Calculated properties

r2SCAN meta-GGA run on AlIn2Si3C3N3 (P31m, trigonal) finished: V/N = 12 Å^3/atom
PET-OMat-S (machine-learned potential) run on VMn5Ga4 (P4/mmm) finished: C44 = 69.86 GPa, polycrystalline Poisson's ratio ν (Hill average) = 0.274, longitudinal acoustic velocity (polycrystalline average) = 4.687 km s⁻¹, polycrystalline transverse sound velocity = 2.614 km s⁻¹, θ_D from elastic constants = 367.0 K
MACE-MPA-0 (machine-learned potential) run on MgZn2O3 (P21/m, monoclinic), Zn-site Cd (site 2 of 2), 1-in-8 replacement finished: substitution energy E_sub = 1.1 eV
TPSS run on α-cristobalite BeF2 (P41212), (001) surface, 9.9 Å film finished: ionization energy = 9.5 eV
r²SCAN+rVV10 run on Ag2ZnGeSe4 (I-4), Cl substituting for Se, 1 in 16 finished: total magnetization of the cell = 1 Bohr magnetons, maximum atom-resolved spin moment = 0.218 Bohr magnetons
DFT (PBEsol) run on Ru2SiGe (P21, monoclinic) finished: V/N = 13 Å^3/atom
HSE06 hybrid DFT run on WTiMo2Te8 (P-6m2, hexagonal), Te-site P (site 1 of 4), 1-in-24 replacement finished: D(E) averaged from about 0.4 eV below to about 0.4 eV above E_F = 0.162 states/eV per atom
DFT (PBEsol) run on Mg2Ag4SnGeSe8 (C2, monoclinic) (remark: doubtful: the gap is so narrow that the bands may be inverted) finished: electron band mass = 0.06 m0
HSE06 hybrid DFT run on HfTi6Sn4 (10-11) surface (R-3m, rhombohedral), 4.8 Å thick film (remark: doubtful: it includes the strain energy of another functional's geometry) finished: surface energy γ = 1.6 J m⁻²
HSE06 hybrid DFT run on In4Al3P3As4 (Cm, monoclinic), In-site Pb (site 3 of 4), 1-in-12 replacement (remark: doubtful) finished: total magnetization of the cell = 0.500 Bohr magnetons, maximum atom-resolved spin moment = 0.074 Bohr magnetons
DFT (PBEsol) run on BaAgSeF (P4/nmm, tetragonal), Ba-site Sr, 1-in-8 replacement finished: calculated largest energy gap near the Fermi level = 1.230 eV, calculated E_gap (HOMO-LUMO) = 1.230 eV
optPBE-vdW run on Hf4ZrCN4 (I4mm), neutral C vacancy, 50-atom cell, from the pure elements (remark: doubtful: it includes the strain energy of another functional's geometry) finished: formation energy = 2.1 eV